DFT results

Within r²SCAN, AgMgCuS2 (Pccm) (external pressure of 1.5 GPa) is found to have a lowest zone-center optical phonon frequency (negative if imaginary) of 18.50 cm-1.
Within HSEsol, Ti4Zn (I4/mmm) (remark: doubtful: it relaxed to a cell whose proportions differ from the given one's by over 8%) is found to have a C33 of 154.6 GPa, a C44 of 129.8 GPa, a Poisson's ratio ν_H in the Hill approximation of 0.275, a longitudinal wave velocity of the polycrystalline aggregate of 6.457 km s⁻¹, an aggregate shear-wave velocity V_S of 3.598 km s⁻¹ and a Θ_D (elastic) of 471.4 K.
La6Ge2SeS3 (C2) was studied in r²SCAN, where its DOS near E_F (about ±0.4 eV) equals 0.346 states/eV per atom, its Γ-point frequency of the computational cell's topmost phonon branch equals 230.5 cm-1 and its mixing enthalpy with respect to Immm La3GeSe2 and Immm La3GeS2 equals 2.758 meV atom⁻¹.
Within HSE, InAl3P3As (Pmm2) is found to have a calculated energy gap of 2.13 eV.
Within LDA, CoAlGe (P4/nmm) is found to have a DOS near E_F (about ±0.2 eV) of 0.551 states/eV per atom, a degree of spin polarisation around E_F of 9.55 % and a maximum atom-resolved spin moment of 0.371 μ_B.
Within HSE, Ca2Zn2In (Immm) is found to have a calculated energy gap of 0.00 eV.
Within LDA, Sn3P4 (P-43m) (remark: doubtful: it includes the strain energy of another functional's geometry) is found to have a ΔH_f of 0.07 eV per atom.
Mg5S3SeTe (Imm2) was studied in CAM-B3LYP, where its calculated lowest direct band-gap energy E_dir equals 5.604 eV.
RuN2 (Pnnm) (external pressure of 3 GPa) was studied in GGA-PBEsol, where its atomic volume equals 8.7 Å³ per atom.
Within GGA-PBEsol, Cs2AgAuTiS4 (C222) (external pressure of 2 GPa) is found to have an ε_s of 9.1.
Within GAM, BaSrCdBr6 (Imm2) (remark: doubtful: it includes the strain energy of another functional's geometry) is found to have a ΔH_f of -1.64 eV per atom.
Within r²SCAN, RuB (P-6m2) (-1% biaxial strain in the (10-10) plane) is found to have a DOS near E_F (about ±0.2 eV) of 0.263 states/eV per atom, a ⟨v_F⟩ of 7.012 10⁵ m/s, an E(ε) − E(0) of 4.540 meV atom⁻¹ and an average in-plane normal stress (+ tensile, − compressive) of -7.349 GPa.
Within r²SCAN, HfZrCO (P4/mmm) is found to have a Θ_D (elastic) of 525.9 K.
ZrGaAl2 (I4/mmm) was studied in HSE (remark: without LO-TO splitting), where its highest optical phonon frequency at Γ equals 297 cm-1.
Within r²SCAN, CuGaS2 (Cc) is found to have a calculated density of 4.407 g cm⁻³, a unit-cell edge length a of 7.525 angstrom, a length of lattice vector b of 7.523 angstrom, a c of 6.462 angstrom and a conventional unit-cell parameter β of 125.6 °. As measured, CuGaS2 (chalcopyrite, I-42d) has a density of 4.29 g/cm³.
ZrSn (Cmcm) was studied in HSE (remark: doubtful), where its ⟨v_F⟩ equals 4.095 10⁵ m/s.
Within BEEF-vdW, ordered InCl0.4Br0.6 (C2/m) (remark: doubtful) is found to have an average electron effective mass of 0.34 m₀.
Within SCAN+rVV10, Sn2GeSi7 (R3m) (remark: doubtful: the gap is so narrow that the bands may be inverted) is found to have a hole effective mass (harmonic mean over directions) of 0.169 m₀.
Within v2-sregTM, Na2HgSnSSe3 (Cm) is found to have an average electron effective mass of 0.18 m₀.
Zr3PdPt2Zn3In3 (Imm2) (external pressure of 5 GPa) was studied in LDA, where its DOS near E_F (about ±0.4 eV) equals 0.371 states/eV per atom.
Within r²SCAN+D3(BJ), CdIn2S2Se2 (C2) is found to have an atomic volume of 27.1 Å³ per atom.
Within HSE12, ScZr3 (P4/mmm) (remark: without LO-TO splitting) is found to have a highest optical phonon frequency at Γ of 169 cm-1.
Ba2Cd2Au4ZnAg (C222) was studied in MACE-MPA-0 (machine-learned potential), where its atomic volume equals 25.5 Å³ per atom.
Eu2Mg2SiGe (Pmc21) was studied in GGA-PBEsol, where its calculated density equals 5.443 g cm⁻³, its avg. NN distance r_NN equals 2.865 angstrom, its unit-cell edge length a equals 4.428 angstrom, its length of lattice vector b equals 8.388 angstrom, its c equals 7.445 angstrom and its ⟨d_NN⟩ (Eu site, 16-fold coordination) equals 3.476 angstrom.
Within MGGAC, Au2CdSiSe2Te2 (Fmm2) is found to have an average electron effective mass of 0.09 m₀.
Within GGA-PBEsol, Ni5Ag (P4/mmm) is found to have an aggregate shear-wave velocity V_S of 2.888 km s⁻¹ and a Θ_D (elastic) of 427.2 K.
Within GGA-PBEsol, VW2Mo5 (I4/mmm) is found to have a C33 of 490.3 GPa, a C44 of 103.9 GPa, a Poisson's ratio ν_H in the Hill approximation of 0.306, a longitudinal wave velocity of the polycrystalline aggregate of 6.030 km s⁻¹, an aggregate shear-wave velocity V_S of 3.189 km s⁻¹ and a Θ_D (elastic) of 429.2 K.
Within r²SCAN, Zr2AuCu (Cmmm) is found to have a lowest zone-center optical phonon frequency (negative if imaginary) of 71.17 cm-1.
Within r²SCAN, Ac2SeSBr2 (P-4m2) is found to have a unit-cell edge length a of 5.196 angstrom, a c of 7.409 angstrom, a calculated density of 6.018 g cm⁻³, an avg. NN distance r_NN of 3.142 angstrom, a shortest bond length from Br to its first coordination sphere of 3.376 angstrom and a longest center-to-vertex distance in the Br coordination polyhedron of 3.705 angstrom.
SrMgGa2 (R3m) was studied in optB88-vdW, where its DOS near E_F (about ±0.2 eV) equals 0.507 states/eV per atom and its ⟨v_F⟩ equals 4.708 10⁵ m/s.
Within HISS, Zr4CN3 (Pmmm) is found to have a calculated energy gap of 0.00 eV.
Within TM, Mg2Y2AgAu3 (I4mm) is found to have a DOS near E_F (about ±0.2 eV) of 0.528 states/eV per atom.